Task: estimate the HSE06+rVV10 on r2SCAN+rVV10 geometries result for Ta single atom on suspended monolayer h-BN containing a four-atom vacancy cluster (B + 3 nearest neighbours) (remark: not checked against measurements; leaving the opening costs more).
Answer: permeation barrier across the sheet, referenced to the landing site 0.02 eV

Task: estimate the rev-vdW-DF2 on r2SCAN+rVV10 geometries result for one Co atom on free-standing monolayer 1T-PtSe2 with one Pt vacancy (remark: not checked against measurements; may not be converged; a trap on the path costs more to leave; from below, a trap on the path costs more to leave).
Answer: energy barrier for penetration through the sheet from above, measured from the landing site 0.05 eV and E_a for penetration of the sheet from below, from the landing site 2.86 eV

Task: estimate the rev-vdW-DF2 on r2SCAN+rVV10 geometries result for Pd adatom on freestanding 1H-MoS₂ (monolayer, ε = 2% biaxial tension) with one S vacancy on each side, nearest to each other (remark: not checked against measurements).
Answer: permeation barrier across the sheet, referenced to the landing site 2.45 eV

Q: What does HSE06+rVV10 on r2SCAN+rVV10 geometries give for one Ir atom on free-standing monolayer h-BN with a single N vacancy (remark: not checked against measurements; leaving the opening costs more)?
A: The energy barrier for penetration through the sheet from above, measured from the landing site is 4.26 eV and the E_a for penetration of the sheet from below, from the landing site is 4.26 eV.

Task: estimate the rev-vdW-DF2 on r2SCAN+rVV10 geometries result for one Zr atom on free-standing monolayer 1H-MoS2 with two neighbouring empty S columns (remark: not checked against measurements; a trap on the path costs more to leave; assumes that the spin changes freely; leaving the opening costs more).
Answer: permeation barrier across the sheet, referenced to the landing site 2.47 eV

Task: estimate the r2SCAN+rVV10 on rev-vdW-DF2 geometries result for single Bi atom on suspended single-layer 1H-TaS₂ with one V_S in the top face (remark: not checked against measurements; noisy, as this method makes the sheet falsely magnetic).
Answer: energy barrier for penetration through the sheet from above, measured from the landing site 4.91 eV and E_a for penetration of the sheet from below, from the landing site 3.82 eV

Task: estimate the RPBE on r2SCAN+rVV10 geometries result for one Fe atom on defect-free freestanding single-layer GaS (remark: not checked against measurements; a trap on the path costs more to leave).
Answer: permeation barrier across the sheet, referenced to the landing site 0.02 eV

Task: estimate the HSE06+rVV10 on r2SCAN+rVV10 geometries result for Mo on free-standing 1L h-BN with a V_B under +4% biaxial strain (tensile) (remark: not checked against measurements; leaving the opening costs more).
Answer: permeation barrier across the sheet, referenced to the landing site 0.95 eV